formula; symmetry; method; result
Ca2NiRh; R3m; r2SCAN+rVV10; "ε2^inter(0.5 eV) 30; ε2^inter(0.75 eV) 26; ε2^inter(1 eV) 25; ε2^inter(1.25 eV) 17; ε2^inter(1.5 eV) 14; ε2^inter(2 eV) 16"
Rh2PdPt3; P4/mmm; r²SCAN; "ε2^inter(3 eV) 12; ε2^inter(5 eV) 4.3"
CeCd3; Fm-3m; r²SCAN; "ε2^inter(3 eV) 16; ε2^inter(5 eV) 5.6"
Sc2HfPd5; Pbam; r²SCAN; "ε2^inter(0.5 eV) 87; ε2^inter(0.75 eV) 47; ε2^inter(1 eV) 34; ε2^inter(1.25 eV) 20; ε2^inter(1.5 eV) 17; ε2^inter(2 eV) 15"
Sc2V2C3; C2/m; r²SCAN; "ε2^inter(0.5 eV) 21; ε2^inter(0.75 eV) 30; ε2^inter(1 eV) 27; ε2^inter(1.25 eV) 21; ε2^inter(1.5 eV) 21; ε2^inter(2 eV) 15"
Mg3Ag4Al2; C2/m; r²SCAN; "ε2^inter(0.5 eV) 90; ε2^inter(0.75 eV) 56; ε2^inter(1 eV) 41; ε2^inter(1.25 eV) 36; ε2^inter(1.5 eV) 27; ε2^inter(2 eV) 21"
Sr2Mg3Au6; R-3c; r²SCAN; "ε2^inter(0.5 eV) 92; ε2^inter(0.75 eV) 45; ε2^inter(1 eV) 32; ε2^inter(1.25 eV) 22; ε2^inter(1.5 eV) 21; ε2^inter(2 eV) 15"
Y3Mg3Ir2Pd; P-62m; r²SCAN; "ε2^inter(3 eV) 12; ε2^inter(5 eV) 4.6"
Ni4PdIn; F-43m; r²SCAN; "ε2^inter(3 eV) 11; ε2^inter(5 eV) 7.2"
Y2Pt3ZnGe4; P-4m2; r²SCAN; "ε2^inter(3 eV) 13; ε2^inter(5 eV) 8.4"
CaCu5-type YFe5; -; r²SCAN; "ε2^inter(3 eV) 15; ε2^inter(5 eV) 6.6"
SrPdPtAl2; P4/nmm; r²SCAN; "ε2^inter(0.5 eV) 93; ε2^inter(0.75 eV) 53; ε2^inter(1 eV) 33; ε2^inter(1.25 eV) 28; ε2^inter(1.5 eV) 17; ε2^inter(2 eV) 11"